Calculated properties

BaSr2O3 in P-3m1
functional: r²SCAN
density: 5.383 g/cm³
mean distance to the nearest neighbour: 2.629 Å
lattice constant a: 3.735 Å
lattice constant c: 9.205 Å
mean distance from the O site to its 6 nearest neighbours: 2.648 Å

HfZr3Ta2N6 in C2
functional: r²SCAN
density: 10.85 g/cm³
mean distance to the nearest neighbour: 2.222 Å
lattice constant a: 5.521 Å
lattice constant b: 9.564 Å
lattice constant c: 5.518 Å
β of the conventional cell: 109.3 °

RuPt in No. 123
functional: r²SCAN
density: 17.13 g/cm³
mean distance to the nearest neighbour: 2.715 Å
lattice constant a: 2.715 Å
lattice constant c: 3.895 Å
mean distance from the Ru site to its 12 nearest neighbours: 2.728 Å

InAl3N2As2 in No. 156
functional: r²SCAN
density: 4.447 g/cm³
mean distance to the nearest neighbour: 2.090 Å
lattice constant a: 3.682 Å
lattice constant c: 11.88 Å
mean distance from the N site to its 4 nearest neighbours: 2.112 Å

TaSn in No. 198
functional: r²SCAN
density: 12.48 g/cm³
mean distance to the nearest neighbour: 2.753 Å
lattice constant a: 5.423 Å
mean distance from the Sn site to its 13 nearest neighbours: 3.113 Å

Sr2Fe2MnCoSi4 in No. 21
functional: GGA-PBEsol
density: 5.228 g/cm³
mean distance to the nearest neighbour: 2.438 Å
lattice constant a: 5.626 Å
lattice constant b: 10.29 Å
lattice constant c: 5.631 Å
mean distance from Co to its 4 nearest neighbours: 2.244 Å

Li2TlNO4 in I-42m
functional: r²SCAN
density: 5.371 g/cm³
mean distance to the nearest neighbour: 1.735 Å
lattice constant a: 5.148 Å
lattice constant c: 6.911 Å
mean distance from the N site to its 4 nearest neighbours: 1.385 Å

B2 VRu, +3% (110) biaxial strain
functional: r²SCAN
density: 9.208 g/cm³
mean distance to the nearest neighbour: 2.562 Å
shortest distance from V to its first shell of neighbours: 2.562 Å
longest distance from V to its first shell of neighbours: 2.664 Å
strain normal to the (110) plane: -2.971 %

YSBr in No. 59
functional: rVV10
density: 3.803 g/cm³
mean distance to the nearest neighbour: 2.766 Å
lattice constant a: 4.095 Å
lattice constant b: 5.397 Å
lattice constant c: 7.938 Å
mean distance from the Y site to its 6 nearest neighbours: 2.776 Å
experiment: density = 3.79 g/cm³ (FeOCl type, X-ray density)

Sr2RhAl in No. 160
functional: r²SCAN
density: 3.812 g/cm³
mean distance to the nearest neighbour: 2.884 Å
lattice constant a: 4.269 Å
lattice constant c: 25.27 Å
mean distance from the Rh site to its 3 nearest neighbours: 2.465 Å

PbBi2HfO6 in No. 146
functional: r²SCAN
density: 9.494 g/cm³
mean distance to the nearest neighbour: 2.178 Å
lattice constant a: 6.045 Å
lattice constant c: 14.92 Å
mean distance from the Hf site to its 3 nearest neighbours: 2.046 Å

SrCaLa2Pt in No. 123
functional: r²SCAN
density: 5.073 g/cm³
mean distance to the nearest neighbour: 3.132 Å
lattice constant a: 5.747 Å
lattice constant c: 5.952 Å
mean distance from the Pt site to its 6 nearest neighbours: 2.908 Å

Y3PdCd2 in P4/mmm
functional: r²SCAN
density: 6.782 g/cm³
mean distance to the nearest neighbour: 3.130 Å
lattice constant a: 3.628 Å
lattice constant c: 11.12 Å
mean distance from the Cd site to its 14 nearest neighbours: 3.410 Å

AgGa5Te8 in P-42m
functional: r²SCAN
density: 5.566 g/cm³
mean distance to the nearest neighbour: 2.638 Å
lattice constant a: 5.959 Å
lattice constant c: 12.41 Å
mean distance from the Ag site to its 4 nearest neighbours: 2.770 Å

Sr2Co3O5 in No. 71
functional: GGA-PBEsol
density: 6.034 g/cm³
mean distance to the nearest neighbour: 2.037 Å
lattice constant a: 3.374 Å
lattice constant b: 3.949 Å
mean distance from the Co site to its first shell of neighbours: 1.976 Å

LaPtSn2Si in No. 107
functional: GGA-PBEsol
density: 8.877 g/cm³
mean distance to the nearest neighbour: 2.665 Å
lattice constant a: 4.654 Å
lattice constant c: 10.36 Å
mean distance from the La site to its 17 nearest neighbours: 3.505 Å